First-principles data

When the Mg_In defect (site 2 of 3) in orthorhombic AlIn5P6 (Pmm2) (substitution level 1/10) is calculated with DFT-HSE06 (remark: doubtful: it includes the strain energy of another functional's geometry), the substitution energy is 0.61 eV.